Calculated properties

| formula | symmetry | case | functional | work function [eV] |
|---|---|---|---|---|
| Al$_2$RhRu | P4/mmm | (110) surface plane, 8.4 Å thick film | PBEsol | 4.80 |